According to r2SCAN, Hg2SSe in P3m1 (remark: without LO-TO splitting) has a highest zone-center phonon frequency of 239 cm⁻¹.

At the rev-vdW-DF2 level, GeSiCSn in Pmm2 (remark: doubtful: it includes the strain energy of another functional's geometry) shows a formation energy of 0.51 eV per atom.

At the PET-OMat-S (machine-learned potential) level, CrReS4 in P2/m shows a volume of 16.0 Å³ per atom.

At the rigid-ion Morse (force field) level, gadolinium orthoaluminate in R-3c (uniaxial [1-100] strain of +1%) (remark: doubtful: the cells may differ in a second way, such as a distortion that only some of them made, so their differences needn't come from the stated change) shows an energy relative to the unstrained cell of -2.376 meV/atom and a uniaxial stress, positive in tension of 1.346 GPa.

According to r2SCAN, AlB3N3P in Pmm2 has a computed band gap of 1.67 eV.

According to MACE-MPA-0+D3(BJ) (machine-learned potential), Gd2O2Se in I4/mmm (on the lattice of Gd2O2Te) has a lowest optical phonon at the zone centre (negative if imaginary) of 36.35 cm⁻¹.

At the r2SCAN level, Ga2BAs3 in P3m1 ((0001)-plane biaxial strain: +2%) shows a lowest optical phonon at the zone centre (negative if imaginary) of 60.49 cm⁻¹.

At the PBE level, TaCSi in P3212 shows a volume of 12.1 Å³ per atom.